Crystal; Symmetry; Method; Cell volume per atom [Å^3/atom]
AgK2BSe4; P-1, triclinic; r2SCAN+rVV10; 26.8
Sr2InReO6; P21/c; DFT-r2SCAN; 13.2
Tl2Hg2CdTe4; Cc; r2SCAN+rVV10; 32.2
Sr2NbMoO6; P63/mmc; r2SCAN+rVV10; 13.1